First-principles data

r2SCAN + SOC gives CB electrons in rubidium hexabromotitanate(IV) in #225 (remark: The undoped crystal's own electrons and holes change the coefficient by 10 μV/K or more up to 10¹⁸ per cm³ at 900 K, and the second set's often at heavier doping and lower temperature too. Those values hang on the gap, and on giving electrons and holes the same relaxation time. r2SCAN usually makes a gap too narrow. HSE06 gives these bands a gap of 2.51 eV) a largest ratio of power factor to scattering time at 300 K of 19 ×10¹⁰ W/(m K² s), a largest ratio of power factor to scattering time at 600 K of 21 ×10¹⁰ W/(m K² s) and a largest ratio of power factor to scattering time at 900 K of 20 ×10¹⁰ W/(m K² s). HSE06 predicts that SrGa4O7 in #31 has a clamped-ion dielectric permittivity ε(∞) of 3.01, a refractive index of 1.74, a birefringence δ of 0.008, a reflectivity below the band gap of 0.072 and an optical polarizability of 16.2 Å³ per formula unit. r2SCAN+rVV10 gives chalcopyrite CdSnP2 in I-42d (at 600 K) a percentage ratio of third-order to harmonic forces under classical thermal sampling of 25, a 4ph percentage of the scattering rate of heat-carrying modes of 29 and a tunnelling contribution as a percentage of thermal conductivity of 2. HSE06 + SOC gives BaAuSe3 in P21/m an undoped electrical conductivity over relaxation time along the third principal axis at 300 K of 0.92 ×10¹⁸ per Ω m s, an undoped electrical conductivity over relaxation time along the third principal axis at 600 K of 0.94 ×10¹⁸ per Ω m s and an undoped electrical conductivity over relaxation time along the third principal axis at 900 K of 1.0 ×10¹⁸ per Ω m s.